Simulation summary

Compound	Symmetry	Case	Theory	Remark	Result
Zr-Pt-Ga-Bi compound Zr2Pt2GaBi	I-42d	H in an interstitial position	r2SCAN with HSE06 band edges	-	transition level ε(+1/−1) measured from the VBM 0.91 eV; transition level ε(+1/−1) measured down from the CBM 0.33 eV
Hf-Ru-Pd-Bi compound Hf2RuPdBi2	I-42d	Pd vacancy defect, in the growth that favours it most	r2SCAN with HSE06 band edges	-	formation energy in the 0 charge state with the Fermi level at the valence band maximum 1.26 eV
La(CN2)F	Cmcm	(110) surface, ending in F over La, from the bulk band edges	r²SCAN	-	E_vac − E_VBM 5.7 eV
defect chalcopyrite ZnGa2S4	I-4	Ga on Zn's site	r2SCAN with HSE06 band edges	-	number of unpaired electrons per defect of charge +1 0.00; number of unpaired electrons per defect of charge 0 1; number of unpaired electrons per defect of charge -1 0.00
tausonite (STO)	-	neutral Sr vacancy defect, Sr-rich	r²SCAN	-	formation enthalpy 9.3 eV
barium europium rhenium oxide (Ba2EuReO6)	Fm-3m	(100) surface plane, EuReO4-terminated, with O beneath	r²SCAN	-	E_vac − E_F 2.6 eV
gallium bismuthide (GaBi)	P4/nmm	-	r2SCAN+rVV10	-	density of states at the Fermi level with spin-orbit coupling 0.45 per eV per atom
Ba5Sr4In4	I4/m	(110) surface, ending in Sr over In	r²SCAN	-	E_vac − E_F 2.7 eV
vanadium tungsten oxide (V2WO8)	Cm	neutral O vacancy defect, site 2a at 0.0 0 0.62, O-rich	r²SCAN	-	unrelaxed formation energy E_f 3.63 eV
calcium selenogallate (CaGa2Se4)	Fddd	N substituting for Se, site 32h at 0.0 0.09 0.25	r2SCAN with HSE06 band edges	further charges may be stable	number of unpaired electrons per defect of charge 0 1; number of unpaired electrons per defect of charge -1 0.00
Ba3Cu2O5	Immm	(112) surface, ending in BaO over Cu, from the bulk band edges	HSE06	-	electron affinity (EA) 1.6 eV
VS2	P-6m2	-	HSE06	-	theoretical single-layer band gap 0.93 eV